* hexagonal Y5Ir3 intermetallic [No. 193]: r²SCAN mean Bader charge (Y) 1.52 e, mean Bader charge (Ir) -2.53 e
* rhombohedral Mn2GaCr3O8 (manganese gallium chromium oxide) [No. 166]: r²SCAN+U electrons per atom (filled shells, Mn 3d) 5.2, band centre from the valence band top (filled shells, Mn 3d) -2.21 eV, electrons per atom (filled shells, Ga 4s) 0.5, band centre from the valence band top (filled shells, Ga 4s) -6.41 eV, electrons per atom (filled shells, Ga 4p) 0.7, band centre from the valence band top (filled shells, Ga 4p) -5.01 eV
* tetragonal Zr2Ru5GeB2 [No. 127]: r²SCAN permittivity at 633 nm (ε1) 14, permittivity at 633 nm (ε2) 21
* tetragonal SrBi2Ta2O9 (strontium bismuth tantalum oxide) [No. 139]: r²SCAN mean Bader charge (Sr) 1.64 e, mean Bader charge (Bi) 1.99 e, mean Bader charge (Ta) 3.02 e, mean Bader charge (O) -1.30 e